Relaxed structures from a DFT study of an In vacancy near the interface of Al2O3 on In-terminated InP(001)

They can include metastable forms and reference structures, such as a clean host or a free molecule. Learned potentials proposed many of the starting structures, and made any amorphous part.

A periodic cell (Al58H2In55O98P48, charge -2, net moment 1 μB), relaxed in r2SCAN:
261
Lattice="11.8136 0 0 0 11.8136 0 0.3338 0.4991 31.6408" pbc="T T T"
In 0.452 0.158 0.021
O 7.935 10.873 0.064
In 9.023 3.118 0.2
In 11.481 6.332 0.188
In 2.748 3.406 0.311
In 6.115 0.062 0.421
In 2.924 9.125 1
In 8.928 9.258 0.964
P 4.465 4.875 1.605
P 7.418 1.825 1.719
P 1.507 1.733 1.807
P 10.295 4.703 1.756
P 7.26 7.588 1.804
P 1.339 7.46 1.871
P 10.644 10.831 1.885
P 4.55 10.688 2.021
In 5.864 3.359 3.13
In 8.964 0.358 3.245
In 11.843 3.241 3.226
In 3.026 6.111 3.29
In 8.803 6.183 3.259
In 2.975 0.384 3.38
In 6.001 9.088 3.42
In 0.047 9.166 3.351
P 10.363 7.627 4.748
P 4.548 1.826 4.754
P 10.384 1.818 4.788
P 1.528 4.661 4.765
P 7.387 4.681 4.756
P 4.432 7.652 4.818
P 1.579 10.605 4.824
P 7.507 10.657 4.764
In 6.006 0.305 6.233
In 11.872 0.296 6.237
In 0.074 6.179 6.223
In 8.937 9.137 6.243
In 3.03 3.23 6.256
In 8.901 3.261 6.267
In 5.967 6.184 6.256
In 3.031 9.149 6.333
P 1.569 1.741 7.732
P 4.505 4.701 7.734
P 10.435 4.705 7.729
P 1.548 7.629 7.749
P 7.475 7.653 7.734
P 10.423 10.6 7.717
P 7.47 1.749 7.755
P 4.544 10.642 7.753
In 3.05 0.288 9.243
In 8.96 0.254 9.214
In 0.109 3.229 9.22
In 5.992 3.24 9.214
In 3.047 6.16 9.234
In 9.003 6.203 9.218
In 5.996 9.123 9.227
In 11.883 9.119 9.21
P 7.538 4.686 10.645
P 10.474 1.711 10.682
P 4.512 1.8 10.712
P 1.583 4.69 10.732
P 4.545 7.612 10.698
P 10.5 7.619 10.746
P 1.547 10.593 10.668
P 7.507 10.574 10.693
In 6.035 0.299 12.117
In 9.02 3.224 12.133
In 2.963 9.049 12.128
In 11.921 0.235 12.21
In 6.101 6.142 12.159
In 8.977 9.083 12.194
In 3.063 3.265 12.27
In 0.211 6.186 12.303
P 4.495 10.58 13.421
P 7.555 1.738 13.575
P 1.577 1.717 13.712
P 4.623 4.74 13.681
P 10.479 4.656 13.669
P 7.56 7.589 13.68
P 10.451 10.541 13.682
P 1.741 7.591 13.833
In 5.722 8.945 14.946
In 3.076 11.904 15.016
In 6.092 3.193 15.074
In 8.893 12.002 15.101
In 11.881 3.185 15.22
In 9.021 6.075 15.221
In 11.81 8.926 15.163
In 3.928 6.658 15.345
P 2.024 4.668 16.223
P 4.766 1.394 16.399
P 7.174 10.606 16.387
P 1.467 10.556 16.597
P 10.403 1.612 16.666
P 7.475 4.601 16.669
P 10.554 7.408 16.804
In 3.108 2.779 17.548
In 8.704 8.947 17.45
In 5.834 6.428 17.756
P 2.761 9.227 17.869
In 8.823 2.992 18.139
In 0.278 0.404 18.189
In 1.531 5.79 18.314
O 1.605 8.075 18.355
In 6.08 12.061 18.375
O 7.04 8.036 18.456
O 1.488 2.028 18.736
O 7.75 1.356 19.118
O 4.32 3.309 19.151
O 2.774 10.141 19.171
O 8.517 10.104 19.325
H 9.606 3.911 19.377
O 4.291 0.669 19.721
O 3.213 5.983 19.699
Al 7.024 9.183 19.81
O 5.597 10.221 19.831
O 0.711 4.617 19.89
O 5.945 5.831 19.942
Al 0.839 8.435 19.908
Al 4.531 4.808 19.966
O 11.132 9.245 19.976
O 11.475 11.694 20.112
Al 1.087 2.9 20.201
Al 9.941 10.652 20.28
Al 3.992 10.845 20.294
Al 4.321 2.212 20.7
O 11.82 7.085 20.782
Al 7.888 1.411 20.915
O 11.366 2.451 20.949
O 2.234 8.359 21.029
O 6.186 2.191 21.091
O 2.522 2.898 21.232
Al 3.033 6.832 21.222
O 9.454 0.461 21.291
O 7.095 8.194 21.338
Al 0.4 5.508 21.369
Al 6.138 6.675 21.487
O 4.656 4.018 21.566
Al 10.773 8.422 21.606
O 8.462 3.053 21.683
O 9.424 9.674 21.708
Al 11.299 0.773 21.757
O 3.123 10.649 21.926
Al 10.197 3.251 22.065
Al 6.644 3.662 22.099
O 2.054 5.639 22.143
O 4.495 6.902 22.146
O 7.224 11.94 22.093
O 4.215 1.16 22.303
O 10.834 4.912 22.31
O 1.168 0.871 22.516
O 6.846 5.421 22.533
Al 3.009 4.044 22.581
O 9.721 7.407 22.622
O 0.259 9.128 22.639
Al 2.088 9.284 22.575
Al 8.298 8.6 22.692
Al 5.885 1.056 22.773
Al 2.794 12.133 22.949
Al 8.868 11.467 22.961
O 10.759 11.49 23.226
O 10.913 2.302 23.388
O 6.41 2.661 23.547
Al 10.155 6.015 23.603
O 1.532 3.711 23.741
O 2.789 8.081 23.728
Al 0.96 2.02 23.917
O 4.075 4.719 23.877
O 8.4 9.987 23.9
Al 3.737 6.537 24.003
O 7.5 7.694 24.024
Al 11.715 10.267 23.99
O 8.726 1.106 24.089
Al 7.129 6.001 24.23
O 1.737 10.332 24.205
O 8.848 5.173 24.386
O 6.056 0.406 24.54
O 2.724 1.224 24.498
O 11.636 6.341 24.544
Al 7.233 1.712 24.766
Al 1.102 5.084 24.856
O 5.231 6.827 24.875
Al 10.214 1.59 25.018
Al 2.329 8.954 25.213
Al 8.079 8.93 25.311
O 11.998 1.361 25.356
Al 4.978 4.495 25.377
O 6.714 4.729 25.388
O 2.532 5.947 25.376
O 10.926 9.545 25.385
O 6.272 9.535 25.595
O 9.379 7.559 25.73
Al 8.461 4.09 25.828
O 10.152 3.283 25.894
Al 11.294 7.749 25.851
Al 3.614 1.359 26.033
Al 5.988 11.218 26.011
O 4.565 2.906 26.106
Al 5.332 8.135 26.091
O 7.748 2.467 26.215
O 1.175 8.291 26.339
O 3.651 8.741 26.329
O 0.975 4.255 26.427
O 9.662 12.221 26.397
O 4.479 11.771 26.702
O 8.525 9.683 26.904
Al 10.2 10.487 26.887
Al 0.676 0.948 26.968
O 4.462 5.272 26.997
Al 2.566 5.057 27.144
Al 11.33 3.572 27.209
O 11.056 6.521 27.178
Al 9.287 6.613 27.22
O 6.55 7.405 27.217
O 11.997 11.143 27.218
O 2.321 1.411 27.276
O 8.659 4.989 27.365
O 6.856 12.054 27.352
Al 8.387 1.189 27.502
Al 2.535 8.068 27.725
Al 4.787 3.588 27.874
O 11.464 1.974 27.986
O 1.87 6.405 28.095
Al 5.564 6.256 28.25
O 3.038 3.752 28.336
Al 7.605 8.805 28.26
O 10.756 9.404 28.417
O 4.128 7.509 28.461
Al 5.334 12.11 28.522
O 4.837 2.02 28.61
O 8.744 2.567 28.65
O 6.208 4.525 28.55
Al 12.03 6.115 28.564
O 8.81 7.433 28.646
O 6.028 9.626 28.614
Al 7.961 4.132 28.815
O 11.638 4.404 28.79
O 1.925 9.503 28.829
Al 0.33 10.383 28.785
Al 3.012 1.886 28.919
O 9.164 12.008 28.933
O 3.638 11.895 29.302
Al 10.494 1.302 29.36
Al 5.119 8.481 29.565
Al 9.963 8.379 29.687
O 11.411 7.087 29.815
O 8.406 9.482 29.768
O 6.067 7.009 29.894
Al 2.966 10.46 29.95
O 11.684 11.754 29.862
Al 8.017 11.16 29.973
O 6.424 11.994 29.993
O 1.694 2.133 30.108
Al 0.543 3.488 30.17
O 8.304 4.728 30.435
O 10.877 2.493 30.716
O 4.097 9.311 30.688
H 4.208 3.112 30.866
O 1.244 4.754 31.175
O 10.363 8.488 31.431
O 2.056 10.835 31.396
In 6.939 6.122 31.598

A periodic cell (Al58H2In55O98P48, charge -2, net moment 1 μB), relaxed in r2SCAN:
261
Lattice="11.8136 0 0 0 11.8136 0 0.3338 0.4991 31.6408" pbc="T T T"
In 11.574 6.208 0.21
In 9.005 3.093 0.25
In 2.708 3.31 0.337
In 6.02 0.074 0.362
In 8.824 9.13 0.755
In 2.89 9.103 0.908
P 4.416 4.77 1.637
P 7.386 1.754 1.711
P 1.45 1.648 1.814
P 10.298 4.646 1.794
P 7.218 7.481 1.783
P 10.528 10.722 1.768
P 1.368 7.424 1.864
P 4.501 10.644 1.988
In 8.926 0.252 3.212
In 5.838 3.265 3.155
In 11.801 3.151 3.258
In 3.007 6.058 3.307
In 8.773 6.116 3.26
In 11.788 9.113 3.28
In 2.922 0.287 3.386
In 5.96 9.02 3.368
P 10.336 7.564 4.737
P 7.47 10.567 4.749
P 4.503 1.732 4.765
P 10.338 1.706 4.791
P 1.503 4.585 4.772
P 7.36 4.604 4.771
P 4.423 7.581 4.822
P 1.509 10.512 4.817
In 5.973 0.209 6.235
In 11.847 6.098 6.221
In 8.908 9.063 6.246
In 11.828 0.203 6.26
In 2.996 3.145 6.272
In 8.866 3.165 6.276
In 5.936 6.102 6.278
In 2.984 9.053 6.323
P 10.404 4.617 7.741
P 1.536 1.649 7.754
P 7.441 1.647 7.772
P 4.474 4.607 7.766
P 1.508 7.535 7.764
P 7.445 7.58 7.75
P 4.517 10.53 7.751
P 10.389 10.508 7.757
In 3.009 0.154 9.24
In 5.959 3.126 9.24
In 11.887 3.139 9.248
In 8.973 6.129 9.224
In 11.861 9.022 9.249
In 8.928 0.167 9.262
In 2.996 6.059 9.258
In 5.986 9.053 9.267
P 7.509 4.606 10.649
P 4.497 1.623 10.717
P 10.47 1.604 10.73
P 4.482 7.547 10.712
P 1.53 10.486 10.722
P 1.536 4.599 10.791
P 10.436 7.553 10.786
P 7.509 10.477 10.776
In 8.994 3.139 12.128
In 6.066 6.098 12.121
In 3 3.043 12.232
In 2.953 8.971 12.217
In 6.002 11.979 12.203
In 11.928 6.118 12.331
In 9.053 9.076 12.344
In 11.855 11.877 12.298
P 4.633 4.526 13.523
P 7.559 1.657 13.597
P 4.496 10.425 13.589
P 10.427 4.567 13.708
P 7.483 7.541 13.68
P 1.574 1.526 13.778
P 1.596 7.553 13.892
P 10.637 10.341 13.923
In 3.365 6.089 15.03
In 9.014 11.931 15.037
In 6.087 3.132 15.065
In 5.903 8.965 15.143
In 11.845 3.04 15.19
In 8.977 6.09 15.181
In 3.094 11.771 15.208
In 0.532 8.601 16.114
P 1.955 4.331 16.328
P 4.863 1.333 16.4
P 7.352 10.639 16.454
P 10.354 1.6 16.7
P 7.441 4.578 16.665
P 4.346 7.694 16.706
P 10.394 7.197 16.964
P 1.888 10.639 17.319
In 8.844 9.012 17.596
In 3.178 2.537 17.68
In 6.217 6.492 17.838
In 8.819 3.023 18.175
O 1.222 7.674 18.223
In 0.193 0.469 18.276
In 1.592 5.683 18.3
In 6.158 12.054 18.371
O 2.767 10.319 18.629
O 7.257 8.076 18.651
O 1.49 2.021 18.839
O 7.761 1.403 19.15
O 4.396 3.315 19.163
H 9.594 3.993 19.373
O 8.483 10.264 19.416
O 4.219 0.739 19.622
O 3.292 5.95 19.653
Al 0.695 8.273 19.733
O 5.528 10.268 19.737
O 0.737 4.625 19.926
O 5.993 5.869 19.925
O 11.052 9.23 19.941
Al 7.019 9.304 19.893
Al 4.592 4.81 19.97
Al 3.836 10.878 20.009
O 11.477 11.694 20.214
Al 1.103 2.923 20.275
Al 9.941 10.703 20.351
Al 4.325 2.198 20.716
O 2.172 8.368 20.815
Al 7.886 1.425 20.946
O 11.339 2.494 20.94
O 11.731 7.09 20.857
O 6.172 2.163 21.115
Al 3.052 6.884 21.113
O 9.446 0.517 21.341
O 2.578 2.958 21.26
Al 0.416 5.535 21.38
O 7.066 8.292 21.412
Al 6.158 6.737 21.484
O 4.73 4.054 21.576
Al 10.746 8.441 21.608
O 8.437 3.091 21.681
O 2.984 10.696 21.665
Al 11.271 0.845 21.807
O 9.425 9.727 21.782
Al 10.176 3.293 22.061
Al 6.618 3.68 22.099
O 2.091 5.71 22.095
O 4.502 6.994 22.086
O 7.222 11.929 22.109
O 4.204 1.092 22.285
O 10.85 4.931 22.313
Al 2.034 9.318 22.355
O 1.154 0.957 22.495
O 6.884 5.464 22.507
Al 3.049 4.136 22.583
O 0.241 9.176 22.603
O 9.688 7.443 22.661
Al 5.872 1.053 22.769
Al 8.284 8.647 22.764
Al 2.739 12.097 22.915
Al 8.849 11.486 23.005
O 10.739 11.558 23.274
O 10.908 2.337 23.371
O 6.395 2.683 23.546
Al 10.215 6.047 23.587
O 2.747 8.171 23.587
O 1.557 3.792 23.733
O 4.115 4.875 23.829
Al 1.003 2.086 23.911
Al 11.728 10.327 23.939
Al 3.738 6.675 23.954
O 8.36 10.011 23.98
O 1.778 10.491 24.025
O 8.714 1.147 24.108
O 7.462 7.706 24.079
Al 7.314 5.981 24.172
O 2.73 1.316 24.449
O 8.932 5.154 24.363
O 6.055 0.43 24.529
O 11.685 6.395 24.513
Al 7.217 1.754 24.772
Al 1.134 5.141 24.865
Al 10.234 1.612 25.001
O 5.09 6.911 25.049
Al 2.327 9.104 25.044
O 12.02 1.43 25.345
O 10.965 9.594 25.34
Al 4.986 4.807 25.382
O 6.759 4.842 25.386
O 2.57 5.999 25.382
Al 8.026 8.927 25.396
O 9.424 7.562 25.729
Al 8.5 4.099 25.836
Al 11.336 7.808 25.808
O 6.257 9.57 25.763
O 10.177 3.299 25.886
Al 3.601 1.545 25.985
Al 5.932 11.278 26
O 4.518 3.136 26.068
O 7.737 2.504 26.231
O 1.221 8.381 26.196
O 3.611 9.046 26.169
Al 5.239 8.209 26.316
O 9.68 0.425 26.396
O 0.994 4.348 26.446
O 4.468 11.959 26.681
O 8.622 9.672 26.948
Al 10.264 10.508 26.858
Al 0.683 1.035 26.966
Al 2.62 5.182 27.132
O 4.535 5.429 27.097
O 2.315 1.567 27.245
Al 11.347 3.63 27.212
Al 9.405 6.609 27.217
O 11.175 6.584 27.152
O 12.029 11.215 27.18
O 6.765 7.473 27.27
O 6.824 12.086 27.334
O 8.774 4.984 27.368
Al 8.384 1.159 27.498
Al 2.567 8.285 27.561
Al 4.807 3.723 27.839
O 11.459 2.032 27.997
O 2.019 6.59 28.062
O 4.392 7.909 28.083
Al 5.784 6.272 28.213
O 3.051 3.896 28.341
Al 7.882 8.74 28.338
O 10.895 9.371 28.36
Al 5.305 0.51 28.476
O 6.336 4.537 28.482
Al 0.363 6.188 28.526
O 4.815 2.182 28.586
O 8.849 2.547 28.63
O 9.006 7.358 28.709
O 1.984 9.627 28.726
Al 0.368 10.46 28.748
Al 8.061 4.114 28.814
O 11.686 4.49 28.785
Al 2.992 2.031 28.895
O 9.047 11.975 28.946
O 6.47 9.678 28.976
Al 10.374 1.342 29.323
O 3.635 12.015 29.256
Al 5.244 8.558 29.53
Al 10.198 8.335 29.717
O 11.661 7.151 29.819
O 8.737 9.449 29.844
O 11.633 11.8 29.814
O 5.917 6.951 29.894
Al 3.001 10.552 29.879
Al 7.796 10.983 29.855
O 6.356 12.142 29.928
O 1.68 2.195 30.091
Al 0.496 3.51 30.166
O 8.318 4.691 30.449
O 4.114 9.354 30.57
O 10.84 2.51 30.705
H 4.188 3.039 30.89
O 1.224 4.74 31.211
O 2.042 10.848 31.312
O 10.449 8.306 31.502
In 0.717 0.639 31.629
In 6.843 6.03 31.621
O 7.952 11.136 31.632

A periodic cell (Al58H2In55O98P48, charge -1), relaxed in r2SCAN:
261
Lattice="11.8136 0 0 0 11.8136 0 0.3338 0.4991 31.6408" pbc="T T T"
In 0.506 0.15 0.059
In 8.973 3.078 0.143
O 7.893 10.854 0.101
In 2.748 3.326 0.239
In 11.506 6.302 0.158
In 6.074 0.042 0.444
In 8.925 9.233 0.908
In 2.925 9.088 0.971
P 4.531 4.743 1.576
P 7.433 1.775 1.719
P 10.298 4.643 1.703
P 1.559 1.7 1.827
P 1.37 7.401 1.85
P 7.325 7.474 1.77
P 10.661 10.768 1.87
P 4.556 10.613 2.039
In 8.988 0.292 3.236
In 11.831 3.179 3.21
In 5.918 3.264 3.184
In 3.078 6.064 3.252
In 8.858 6.077 3.279
In 0.063 9.097 3.347
In 2.989 0.305 3.415
In 5.987 8.967 3.392
P 1.574 4.584 4.713
P 10.39 7.547 4.747
P 7.53 10.535 4.71
P 4.57 1.742 4.776
P 10.401 1.744 4.791
P 7.416 4.613 4.788
P 4.456 7.548 4.827
P 1.585 10.524 4.84
In 6.032 0.18 6.226
In 0.105 6.079 6.216
In 11.874 0.213 6.266
In 3.032 3.145 6.269
In 8.92 3.167 6.3
In 5.978 6.089 6.305
In 3.039 9.049 6.345
In 8.954 9.049 6.255
P 10.457 4.62 7.744
P 10.434 10.503 7.742
P 7.486 1.63 7.758
P 1.575 1.656 7.752
P 4.502 4.6 7.768
P 1.559 7.522 7.759
P 7.481 7.578 7.753
P 4.571 10.525 7.754
In 3.045 0.151 9.242
In 5.988 3.104 9.233
In 9.002 6.117 9.236
In 11.899 9.007 9.243
In 8.964 0.146 9.262
In 0.109 3.134 9.266
In 3.032 6.049 9.281
In 6.022 9.04 9.287
P 7.512 4.597 10.645
P 4.524 1.62 10.716
P 10.498 1.584 10.72
P 4.514 7.54 10.727
P 1.566 10.472 10.706
P 1.561 4.597 10.804
P 10.464 7.549 10.775
P 7.539 10.468 10.778
In 8.995 3.106 12.106
In 3.024 3.034 12.245
In 6.061 6.067 12.159
In 2.986 8.976 12.231
In 6.022 11.967 12.204
In 11.942 6.121 12.344
In 9.076 9.056 12.345
In 11.871 11.839 12.29
P 7.561 1.648 13.6
P 4.596 4.534 13.585
P 4.542 10.413 13.602
P 1.612 1.471 13.748
P 10.448 4.516 13.665
P 7.518 7.509 13.687
P 1.609 7.571 13.89
P 10.645 10.319 13.917
In 9.018 11.906 15.027
In 11.892 2.988 15.13
In 6.075 3.106 15.071
In 8.934 5.945 15.139
In 3.31 6.096 15.117
In 5.933 8.93 15.159
In 3.148 11.773 15.221
In 0.691 8.61 16.176
P 1.763 4.442 16.381
P 4.793 1.408 16.459
P 7.373 10.619 16.465
P 10.361 1.587 16.655
P 7.406 4.558 16.686
P 4.347 7.727 16.723
P 10.418 7.184 16.817
P 1.923 10.671 17.339
In 8.865 8.987 17.641
In 3.106 2.735 17.674
In 6.169 6.483 17.882
In 0.467 5.715 18.072
In 8.811 2.982 18.155
O 1.209 7.659 18.191
In 0.194 0.483 18.252
In 6.113 12.076 18.396
O 7.282 8.046 18.656
O 2.744 10.308 18.672
O 1.447 2.063 18.802
O 7.757 1.398 19.154
O 4.434 3.282 19.155
H 9.672 3.984 19.277
O 8.491 10.253 19.399
O 3.309 5.914 19.62
O 4.244 0.704 19.667
Al 0.774 8.309 19.716
O 5.53 10.239 19.732
O 0.602 4.646 19.895
O 6.027 5.812 19.934
Al 7.022 9.288 19.891
O 11.104 9.251 19.895
Al 4.566 4.801 19.957
Al 3.846 10.85 20.049
Al 1.06 2.961 20.238
O 11.479 11.715 20.186
Al 9.958 10.703 20.326
Al 4.326 2.2 20.712
O 11.742 7.099 20.792
O 2.207 8.367 20.824
Al 7.882 1.441 20.956
O 11.336 2.493 20.975
Al 3.043 6.83 21.029
O 6.175 2.169 21.127
O 2.536 2.96 21.21
O 9.447 0.518 21.334
Al 0.387 5.551 21.38
O 7.055 8.279 21.401
Al 6.135 6.722 21.477
O 4.701 4.026 21.57
Al 10.777 8.443 21.573
O 8.439 3.104 21.683
O 9.45 9.697 21.716
O 3.006 10.683 21.711
Al 11.289 0.829 21.788
Al 10.174 3.299 22.091
Al 6.6 3.701 22.103
O 2.061 5.697 22.083
O 4.467 6.944 22.061
O 7.226 11.96 22.139
O 4.19 1.128 22.312
O 10.823 4.952 22.338
Al 2.07 9.282 22.391
O 1.156 0.944 22.52
Al 3.012 4.109 22.542
O 6.835 5.476 22.541
O 9.711 7.451 22.629
O 0.266 9.164 22.595
Al 8.312 8.65 22.715
Al 5.864 1.075 22.792
Al 2.746 12.091 22.935
Al 8.872 11.536 22.999
O 10.765 11.547 23.242
O 10.898 2.372 23.424
O 6.384 2.707 23.559
Al 10.142 6.064 23.609
O 2.784 8.149 23.617
O 1.538 3.774 23.715
O 4.073 4.781 23.836
Al 0.979 2.081 23.921
Al 3.737 6.603 23.891
O 8.428 10.044 23.913
Al 11.748 10.315 23.936
O 8.728 1.165 24.129
O 7.516 7.756 24.062
O 1.793 10.428 24.093
Al 7.114 6.065 24.232
O 8.839 5.246 24.432
O 2.715 1.247 24.496
O 11.631 6.408 24.533
O 6.055 0.469 24.579
Al 7.228 1.782 24.777
Al 1.103 5.153 24.816
O 5.228 6.896 24.796
Al 10.209 1.682 25.053
Al 2.359 9.021 25.104
Al 4.959 4.549 25.337
O 2.531 6.025 25.317
Al 8.101 8.999 25.32
O 12 1.478 25.381
O 6.69 4.799 25.401
O 10.962 9.626 25.357
O 6.303 9.615 25.606
O 9.402 7.653 25.744
Al 11.311 7.82 25.822
Al 8.431 4.173 25.877
Al 3.623 1.404 26.015
O 10.13 3.364 25.956
Al 5.356 8.195 26.009
O 4.542 2.973 26.096
Al 6.017 11.289 26.051
O 7.735 2.542 26.228
O 3.674 8.803 26.241
O 1.207 8.381 26.267
O 0.981 4.331 26.403
O 9.671 0.511 26.46
O 4.504 11.845 26.74
Al 10.227 10.569 26.847
O 4.439 5.348 26.95
O 8.556 9.772 26.905
Al 0.698 1.021 26.963
Al 2.566 5.132 27.089
Al 11.358 3.634 27.208
O 11.069 6.588 27.161
Al 9.3 6.686 27.214
O 6.54 7.478 27.192
O 12.013 11.218 27.204
O 2.34 1.468 27.281
O 8.606 5.093 27.417
O 6.88 12.128 27.402
Al 8.374 1.329 27.567
Al 2.561 8.15 27.638
Al 4.758 3.673 27.85
O 11.495 2.038 28.019
O 1.894 6.491 28.039
Al 5.521 6.351 28.199
O 3.016 3.834 28.324
Al 7.651 8.898 28.256
O 4.138 7.609 28.421
O 10.798 9.449 28.389
Al 12.065 6.181 28.521
Al 5.35 12.214 28.533
O 4.841 2.116 28.611
O 6.119 4.653 28.582
O 8.824 7.505 28.649
O 6.09 9.703 28.639
O 8.533 2.716 28.732
Al 0.385 10.406 28.735
O 11.659 4.475 28.788
O 1.981 9.57 28.781
Al 3.022 1.956 28.912
Al 7.846 4.29 28.882
O 9.185 12.164 29.019
O 3.656 11.979 29.331
Al 10.635 1.263 29.397
Al 5.135 8.565 29.528
Al 10.009 8.43 29.664
O 11.468 7.14 29.792
O 8.481 9.577 29.758
O 6.044 7.082 29.899
Al 2.994 10.521 29.935
O 11.776 11.748 29.87
Al 8.027 11.241 29.985
O 6.424 12.064 30.018
O 1.711 2.187 30.125
Al 0.548 3.534 30.152
O 8.087 4.852 30.596
O 10.889 2.525 30.7
O 4.125 9.369 30.672
H 4.253 3.074 30.828
O 1.266 4.768 31.188
O 10.37 8.457 31.421
O 2.082 10.833 31.4
In 6.756 6.226 31.63
